Simulation summary

With rev-vdW-DF2, we obtain for interstitial O in the Rh(111) subsurface (least tightly bound of 8 adsorbed O per cell (14.2 per nm²), incorporated at its most favorable site 2.15 to 4.3 Å into the slab, with the others kept on the surface) an O vib. freq. (fixed host, min. of 3 modes) of 578 cm-1, a ν_mid(O) (middle of 3 modes, fixed host) of 579 cm-1 and a largest of the three oxygen vibration frequencies in the rigid-lattice approximation of 667 cm-1.